Computed values

Formula  System  Theory  Remark  Coverage-induced change in adsorption energy from the clean surface (positive if weaker) [eV]
HCO on chd-precovered Ru(10-15) (1.2 chd/nm²)  1.69 nm² cell, chd: 1,3-cyclohexadiene  optB88-vdW//rev-vdW-DF2  the same calculation in rev-vdW-DF2 missed its lab check on clean surfaces; the clean surface's cell may differ in width  0.30